Calculated properties

We ran r²SCAN on BaYAgS₃ in Cmcm and found that its total (electronic + ionic) dielectric constant is 15.9.
We ran r²SCAN with spin–orbit coupling on HgInPSe in R3m (remark: The undoped crystal's own electrons and holes change the coefficient by 10 μV/K or more up to 10¹⁸ per cm³ at 300 K, up to 10¹⁹ at 600 K and up to 10¹⁹ at 900 K, and the second set's often at heavier doping and lower temperature too. Those values, of which some even have their sign reversed, hang on the gap, and on giving electrons and holes the same relaxation time. r2SCAN usually makes a gap too narrow. HSE06 gives these bands a gap of 0.55 eV) and found that its electrical conductivity per relaxation time σ/τ of the undoped material at 300 K is 0.022 ×10¹⁸ per Ω m s, its electrical conductivity per relaxation time σ/τ of the undoped material at 600 K is 0.36 ×10¹⁸ per Ω m s and its electrical conductivity per relaxation time σ/τ of the undoped material at 900 K is 1.1 ×10¹⁸ per Ω m s.